Calculations on W2MoTaS8 (P-6m2) with GFN1-xTB (tight binding) yield a lowest zone-center optical phonon frequency (negative if imaginary) of 13.10 cm⁻¹.